Computed values

Within B2GP-PLYP-D3(BJ)//ωB97X-D3(BJ), the gas-phase ion-pair formation e⁻ + TaCl3 → TaCl2⁺ + Cl⁻ + e⁻ (remark: not checked against measurements; a ground state's spin is unsure) is found to have a thermochemical threshold energy at 0 K of 9.07 eV.
Within LAK on r2SCAN geometries, an O atom (bonded to 2 In and 1 Zn; 3.53 Å from the defect) at interstitial H (charge +1; as a hydroxyl; nearest metals In at 2.6 Å, Zn at 2.7 Å, In at 2.7 Å, In at 2.7 Å and In at 2.8 Å) in amorphous indium gallium zinc oxide with an atomic ratio of In:Ga:Zn = 2:1:2 (remark: such values missed their lab check; a learned potential made the glass) is found to have a quadrupole coupling C_Q of ¹⁷O of 4.55 MHz.
bond cleavage in TiI4* giving TiI3* + I* on Si-terminated C54-TiSi2(111) after preadsorption of 10.3 Cl atoms nm⁻² (1.36 nm² cell) was studied in harmonic transition-state theory on RPBE//rev-vdW-DF2 (remark: the surface itself rearranges; the layer rearranges into a lower form than its reference; it may split as it lands; the layer has a lower arrangement that the search missed; counts from the reactant's rearranged layer; the top may be too high, as its layer is in a higher form than the reactant's; may include a further rebuilding of the surface; may be too fast, as any rise to the separated fragments isn't counted; the reactant is unbound in this method, so this means little), where its log10 of the forward rate constant in s⁻¹ (200 °C) equals -7.1, its log10 of the forward rate constant in s⁻¹ (300 °C) equals -3.7 and its log10 of the forward rate constant in s⁻¹ (400 °C) equals -1.4.
Within rev-vdW-DF2, the elementary step SiClF* + * → SiF* + Cl* on TaSi2(10-12) with Si termination (remark: this method missed its lab check; the saddle is mainly another motion than the bond's breaking) is found to have an activation barrier from the adsorbed reactant of 0.29 eV.
Within transition-state theory on rev-vdW-DF2//r2SCAN+rVV10, the reaction O-H* + Ru(tmm)(CO)3 → O-Ru(CO)3(tmm·H)* (Ru(tmm)(CO)3 = tricarbonyl(trimethylenemethane)ruthenium) at a full inhibitor layer of trimethoxy(phenyl)silane (bound by SiPh(OMe)3 + H* → SiC8H11O2* + CH4O; 2.1 per nm²), less one molecule per cell, on non-crystalline SiO2 with 4.1 surface OH groups per square nanometer (1.45 nm² cell, gas at 10 Pa) (remark: not checked against measurements; from a constrained structure, not a true saddle; one patch of a glass that a learned potential made; the reference layer relaxed to a lower form; the slab has a lower form; with estimated vibrations) is found to have a Arrhenius activation energy of the reaction from the adsorbed state (250 °C) of 1.51 eV, a log10 of the rate constant of the reaction from the adsorbed state in s⁻¹ (250 °C) of -2.6, a log10 of the reverse rate constant in s⁻¹ (250 °C) of 0.7 and a log10 of the forward rate per site in s⁻¹, ignoring the reverse reaction (250 °C) of -10.5.
the Σ19 (331)[1-10] symmetric tilt grain boundary in fcc Al was studied in PBEsol + Landauer transport (remark: the same calculation in r2SCAN missed its lab check), where its specific resistance equals 0.339 fΩ m², its mean electron reflection probability equals 33.0 % and its Landauer conductance per area equals 0.9751 ×10¹⁵ S/m².
Within HSE, the point defect Li(Ga) in wurtzite GaN (charge -1, spin 1/2, about C3v symmetry, nucleus: Ga with 4 N at 1.93 to 1.96 Å, 1.94 Å from the atom with the most spin, mean of 3 alike) is found to have a quadrupole coupling eQVzz/h of ⁶⁹Ga of 15.6 MHz, a field-gradient asymmetry η of 0.32, a net spin on the atom (in its Voronoi cell) of -0.006 electrons, a net s spin on the atom (in its PAW sphere) of -0.005 electrons, a net p spin on the atom (in its PAW sphere) of -0.011 electrons and a net d spin on the atom (in its PAW sphere) of 0.008 electrons.
Within r2SCAN+rVV10, wurtzite AlN alloyed with Gd at 16.7% of the cation sites ((0001) film at -1% biaxial strain, one quasi-random Al40Gd8N48 cell, single domain) is found to have a clamped-ion piezoelectric constant e33 of -0.59 C/m², an internal-strain part of the piezoelectric constant e33 of 1.98 C/m² and a clamped-ion elastic constant C33 of 424 GPa.
The etch step (*Ge)2(*GeH)SiH + H2O(g) → (*Ge)(*GeH)SiH(OH) + *GeH (H2O breaking the Si-Ge back bond) on H-terminated Si0.5Ge0.5(100)-(2×1) with one H per dimer atom (at the Si that starts bonded to H at 1.49, Ge at 2.38, Ge at 2.39 and Ge at 2.45 Å, whose 2.39 Å bond breaks, 1.22 nm² cell) was studied in HSE06-D3(BJ)//r2SCAN+rVV10 (remark: r2SCAN+rVV10 missed its lab check on barriers; one random arrangement of the alloy), where its activation barrier (from the adsorbed state) equals 1.46 eV, its transition-state energy (relative to the separated reactants) equals 1.24 eV, its reverse barrier equals 1.16 eV and its overall barrier (largest rise from any state to a later one) equals 1.46 eV.
The point defect Tc(Si) in diamond cubic Si [Fd-3m] (charge 0, spin 1/2, about D2d symmetry, nucleus: Si with 4 Si at 2.36 Å, 7.69 Å from the atom with the most spin, mean of 4 alike) was studied in HSE (remark: the isotropic part lacks core polarization), where its principal ²⁹Si hyperfine value (smallest in size) equals -0.98 MHz, its principal ²⁹Si hyperfine value (middle in size) equals -1.08 MHz and its principal ²⁹Si hyperfine value (largest in size) equals -1.56 MHz.
Within r²SCAN, the extrinsic-type stacking fault on the (0001) plane of hexagonal Mg [P63/mmc] (remark: not checked against measurements) is found to have a fault energy of 79.4 mJ/m² and a fault energy before relaxation of 79.5 mJ/m².
gaseous Hf(NH2NH)I3 was studied in ωB97X-D3(BJ), where its dipole moment equals 5.28 D.
the reaction AlH2(Me-amd)* → AlH2* + Me-amd* on Al/Sc-terminated Al3Sc(111) (Me-amd: N,N'-dimethylacetamidinate) was studied in rev-vdW-DF2 (remark: this method puts whole depositions too far uphill), where its reaction energy (each species adsorbed separately) equals -0.41 eV.
Within r2SCAN+rVV10, ZnEt2 adsorbed on fluorinated α-Al2O3(0001), with 15.3 bridging F per nm² (coverage 0.73 per nm², intact) is found to have a deformation energy of the surface of 0.00 eV, a deformation energy of the adsorbate of 0.01 eV, an interaction energy of the deformed adsorbate and surface of -0.42 eV and a nonlocal dispersion term of the adsorption energy of -0.31 eV.
Within rev-vdW-DF2, CH3Cl(ads) on Al-terminated CuAl2(001), θ phase (remark: this method missed its lab check) is found to have an adsorption energy (negative if bound) of -0.32 eV and a formation energy (against CH4(g), HCl(g) and H2(g)) of 0.52 eV.
One N2 molecule in amorphous phase of Si2N2O (at one cell's bottleneck, in a ring of 5 Si, 4 N and 1 O atoms, centred 1.04 Å from the nearest atom of the undisturbed glass, closest contact N to O 2.19 Å, at the transition state) was studied in r2SCAN+rVV10 (remark: a learned potential made the glass; for the intact gas, which may also react with the glass), where its harmonic wavenumber of the guest with the glass held still (highest mode) equals 2360 cm-1, its harmonic wavenumber of the guest with the glass held still (2nd highest mode) equals 500 cm-1, its harmonic wavenumber of the guest with the glass held still (3rd highest mode) equals 390 cm-1, its harmonic wavenumber of the guest with the glass held still (4th highest mode) equals 300 cm-1 and its harmonic wavenumber of the guest with the glass held still (5th highest mode) equals 240 cm-1.
Within RPBE ΔSCF on r2SCAN+rVV10 geometries, a surface Ni atom (bonded to 6 Al and 4 Ni, and to Cl of the adsorbate; 0.2 Å below the adsorbate-free surface's top heavy atom; one of 2 alike) beside reacted SiCl4 (split into Cl3Si (on Al and Ni) and Cl (on Al and Ni)) on bare (110) face of NiAl (coverage 1.08 per nm²) (remark: its lab check passed, but had no case like this; other products may be lower) is found to have a core-level Ni 2p3/2 binding energy (from the Fermi level, calibrated to one measured line) of 852.45 eV and a core-level Ni 2p3/2 binding-energy shift (relative to the substrate's own line) of -0.42 eV.
Within LAK with a full core hole on r2SCAN geometries, an O atom (neighbours Ga at 1.86 Å (which has 4 O), In at 2.20 Å (5 O), In at 2.20 Å (6 O), In at 2.25 Å (5 O)) in amorphous indium-gallium oxide (3:1 In:Ga) (defect-free, quenched sample 4, 1 eV broadening, energy scale calibrated to ZnO's measured peak) (remark: such values missed their lab check; a learned potential made the glass) is found to have an onset of the O K-edge absorption (where the cross-section reaches 0.25 Mb) of 532.15 eV, a centroid of the O K-edge absorption (over 528 to 548 eV) of 538.25 eV, a peak energy of the O K-edge absorption (1st of 2 peaks) of 534.4 eV and a peak energy of the O K-edge absorption (2nd of 2 peaks) of 538.9 eV.
Within r²SCAN, layered hexagonal (held flat) GaN with B on 16.7% of the cation sites (clamped to the wurtzite phase's (0001) plane at -2% biaxial strain, one quasi-random Ga40B8N48 cell) (remark: not checked against measurements) is found to have an energy relative to the wurtzite film of 425.2 meV per formula unit.
Within HSE06 on r2SCAN+rVV10 geometries, Pbcn-phase HfO2 with Si substituting 6.25% of the cations (clamped to the polar phase's (111) plane at +2% biaxial strain, in its own lowest orientation, one quasi-random Hf30Si2O64 cell) (remark: not checked against measurements) is found to have a calculated band gap (counting any defect levels) of 6.39 eV.
O on N's site next to O on N's site in BN [F-43m] (charge 0, atom: O with 3 B at 1.47 to 1.49 Å, part of the defect) was studied in PBEsol ΔSCF on r2SCAN geometries (remark: such values missed their lab check), where its core-level O 1s binding-energy shift (relative to O on N's site at charge +1) equals -2.10 eV.
Within optB88-vdW//r2SCAN+rVV10, the reaction O-H* + HfCl4 → O-HfCl3* + HCl at a full inhibitor layer of bis(dimethylamino)dimethylsilane (bound by SiMe2(NMe2)2 + H* → SiC4H12N* + C2H7N; 1.7 per nm²), less one molecule per cell, on non-crystalline HfO2 with 6.7 surface OH groups per square nanometer (1.19 nm² cell) (remark: not checked against measurements; from a constrained structure, not a true saddle; one patch of a glass that a learned potential made; the true top may be higher) is found to have a transition-state energy (relative to the separated reactants) of -1.33 eV, an activation barrier (from the adsorbed state) of 0.73 eV and a shift of the transition-state energy by the inhibitor (inhibited less uninhibited surface, each at its best site) of 0.17 eV.
an unsupported 8-cation-layer (100) slab cleaved from ferroelectric o-ZrO2 (Pca21) (polar axis c, with 2 × (O replaced by 2 F) on each face per 26 Å² cell) was studied in r2SCAN+rVV10 (remark: not checked against measurements), where its surface energy (mean of both faces, relative to the crystal and free HF and H2O at 0 K) equals -1.10 J/m2, its energy relative to the bulk monoclinic (P21/c) phase and free HF and H2O at 0 K equals -185.9 meV per cation, its energy of the crystal that it was cut from relative to the bulk monoclinic (P21/c) phase equals 34.8 meV per cation, its energy change from the bare film (per O replaced by 2 F, taking up HF and giving off H2O, negative if favorable) equals -2.308 eV, its magnitude of the difference between its faces' vacuum levels equals 0.00 eV and its change in ionisation energy from the bare film (from the bulk band edge, mean of both faces) equals 1.59 eV.
An O atom (neighbours Ga at 1.87 Å (which has 4 O), In at 2.15 Å (4 O), In at 2.15 Å (5 O); 2.56 Å from the defect) at an O vacancy holding two H (charge 0; as two H on metals; the missing O was bonded to 2 In, 1 Ga and 1 Zn; nearest metals Ga at 1.8 Å, In at 2.2 Å, In at 2.3 Å, Zn at 2.3 Å and In at 3.6 Å) in a-InGaZnO4 obtained at a quenching rate of 270 K ps⁻¹ was studied in r²SCAN (remark: not checked against measurements; a learned potential made the glass; with the core hole its sign may differ), where its initial-state O 1s binding-energy shift (relative to its element's mean in the defect-free film) equals 0.61 eV and its initial-state O 1s binding-energy shift (relative to the same atom without the defect) equals 0.57 eV.
Within r2SCAN-D4//ωB97X-D3(BJ), gaseous Rh(O2CH)3 (name: tris(formato)rhodium) (remark: not checked against measurements) is found to have a vertical ionization energy of 9.16 eV, an adiabatic ionization energy of 9.08 eV, a vertical electron affinity of 0.63 eV, an adiabatic electron affinity of 2.20 eV and an anion vertical detachment energy of 3.66 eV.
the gas-phase reaction MoCl5 + SiH3NHSiH3 → Mo(N(SiH3)2)Cl4 + HCl (second reactant: a molecular model of an imide bridge; surface modeled: silicon nitride) was studied in transition-state theory with Eckart tunneling on PW6B95-D3(BJ)//ωB97X-D3(BJ) (ωB97X-V for some structures) (remark: not checked against measurements), where its log10 of the rate constant in cm³ molecule⁻¹ s⁻¹ (100 °C, high-pressure limit) equals -20.4, its log10 of the rate constant in cm³ molecule⁻¹ s⁻¹ (200 °C, high-pressure limit) equals -19.5, its log10 of the rate constant in cm³ molecule⁻¹ s⁻¹ (300 °C, high-pressure limit) equals -18.8 and its log10 of the rate constant in cm³ molecule⁻¹ s⁻¹ (400 °C, high-pressure limit) equals -18.3.
the gas-phase dissociation Ga(SiMe3)Cl2 → GaCl2 + SiMe3 was studied in B2GP-PLYP-D3(BJ)//ωB97X-D3(BJ) (remark: not checked against measurements), where its bond dissociation energy at 0 K equals 3.18 eV.
the gas-phase reaction WOI2 → WOI + I was studied in PBE0-D3(BJ) (remark: not checked against measurements), where its reaction enthalpy at 298 K equals 320.3 kJ/mol and its reaction entropy at 298 K and 1 bar equals 132 J/(mol K).
A B(C)-N(C) pair in 4H-SiC [P63mc] (4H polytype, charge 0, on the C site with 4 Si at 1.89 Å and the C site with 4 Si at 1.88 to 1.90 Å) was studied in r²SCAN, where its Bader charge of C (one atom 3.8 Å from the defect's centre) equals -2.73 e, its Bader charge of C (mean over 2 atoms 4.0 Å from the defect's centre) equals -2.73 e and its Bader charge of C (mean over 2 atoms 4.4 Å from the defect's centre) equals -2.73 e.
gaseous ZrEtCl3 (name: trichloro(ethyl)zirconium) was studied in binary-encounter-Bethe (BEB) theory on Hartree-Fock orbitals with an ωB97M-V threshold (remark: not checked against measurements; Hartree-Fock's electronic state may differ from DFT's), where its total electron-impact ionization cross section at 10 eV equals 0.0213 Å², its total electron-impact ionization cross section at 12 eV equals 0.294 Å², its total electron-impact ionization cross section at 15 eV equals 1.81 Å², its total electron-impact ionization cross section at 20 eV equals 6.29 Å², its total electron-impact ionization cross section at 30 eV equals 12.2 Å² and its total electron-impact ionization cross section at 50 eV equals 17.0 Å².
β-Ga2O3:Ge (C2/m) with [Ge] = 3.2×10²¹ cm⁻³ (8.33% of the Ga sites) (periodic array of neutral dopants, site beside 4 O, at the undoped r2SCAN lattice, site symmetry m, no spin-orbit coupling) was studied in TASK on r2SCAN geometries (remark: the same calculation in HSE06 missed its lab check; another form is close in energy, and other methods may prefer it), where its calculated change in the band gap on doping (between the host-like band edges) equals -0.400 eV.
the reaction CO2* → CO* + O* on Mo(110) precovered with 6.2 O per nm² (1.12 nm² cell) was studied in harmonic transition-state theory on optB88-vdW//rev-vdW-DF2 (remark: the same calculation in rev-vdW-DF2 missed its lab check on clean surfaces' barriers; the layer rearranges into a higher form than its reference, and a lower one may exist), where its log10 of the forward rate constant in s⁻¹ (200 °C) equals 10.7, its log10 of the forward rate constant in s⁻¹ (300 °C) equals 11.2, its log10 of the forward rate constant in s⁻¹ (400 °C) equals 11.5 and its log10 of the backward rate constant in s⁻¹ (300 °C, per site at unit coverages) equals -3.5.